At the DFT-HSE06 level, H_i near the interface of Si0.5Ge0.5 pseudomorphically grown on Si(001) (4.1 Å into the Si from interface 1, bonded to 2 Si at charge +1, bonded to 1 Si at charge -1) (remark: one site in one model; this method missed its lab check) shows an effective Hubbard correlation energy U of the defect at charge 0 of -0.28 eV.
At the HISS level, near-interfacial H_i defect in an a-HfO2/a-SiO2 stack (5.5 Å into the amorphous HfO2 from interface 2, bonded to 1 O at charge +2, bonded to 3 Hf at charge -1) (remark: one site in one model; the H stays a proton, with its electrons on the stack's own atoms; the same calculation in HSE06 missed its lab check) shows an effective Hubbard correlation energy U of the defect at charge 0 of -2.67 eV.